Simulation summary

Q: What does r²SCAN give for an O atom (neighbours Ga at 1.89 Å (which has 4 O), Zn at 2.04 Å (4 O), In at 2.19 Å (5 O), In at 2.36 Å (6 O)) in amorphous InGaZnO4 (defect-free, quenched sample 1) (remark: not checked against measurements; a learned potential made the glass)?
A: The initial-state O 1s binding-energy shift (relative to its element's mean in the defect-free film) is 0.37 eV.